IGZO (InGaZnO4) (P2/m), zinc antisite on the indium site, cations ordered, In site, first shell of 6 O with mean distance 2.19 Å, m_tot = 1 μB at q = 0 and 0 μB at q = -1, metastable (not lowest-energy) state at q = -1
functional: HSE06
offset ΔQ of the potential energy curve minima for charge states 0 and -1: 1.41 amu^½ Å
ΔR_max between charge states 0 and -1: 0.09 Å